r2SCAN meta-GGA run on sinoite (N₂OSi₂), nearest-neighbor Hᵢ–F_O pair, charge -2, C1 symmetry, atom: the defect's H, with 1 Si as neighbours (remark: the structure may be metastable in r2SCAN) finished: on-site force constant along the stiffest axis (all other atoms fixed) = 11.6 eV/Å², second-largest eigenvalue of the single-atom Hessian (all other atoms frozen) = 4.53 eV/Å², lowest eigenvalue of the single-atom Hessian (all other atoms frozen) = 3.38 eV/Å², E_ZP(H) − E_ZP(D) in the harmonic approximation = 68 meV
r²SCAN+rVV10 run on (Al,Ga):Hf₀.₅Zr₀.₅O₂, tetragonal P42/nmc, 3.12% Al plus 3.12% Ga cation-site substitution with compensating vacancies on 1.56% of O sites, zero external stress, random alloy modelled by one Hf₁₅Zr₁₅AlGaO₆₃ SQS (remark: the tetragonal cell is distorted, and is tetragonal only on average; the cell is held, and may deform if free; the atoms moved further after the cell was relaxed, which leaves some stress) finished: ω_eff of the polar phonons = 210 cm-1
rev-vdW-DF2 run on Mo(CO)₆ adsorbed on H-precovered Mo(110) with 11.4 H atoms per nm², lateral cell area: 1.75 nm² (remark: this method missed its lab check on clean surfaces) finished: energy of adsorption (negative = exothermic) = -3.77 eV, adsorption energy relative to that on the clean surface (positive = destabilized) = 0.92 eV
r2SCAN meta-GGA run on HfSi in Pnma, Hfᵢ center (remark: this method missed its lab check on diffusion in compounds; its lowest form is Hf on Si's site plus Si interstitial; a lower path may exist) finished: activation energy for migration along [001] = 1.76 eV, activation enthalpy for diffusion parallel to c, ΔH_f + ΔH_m, at stoichiometry and 300 °C = 9.79 eV, E_m (∥ c) from the lowest metastable minimum on the path = 0.36 eV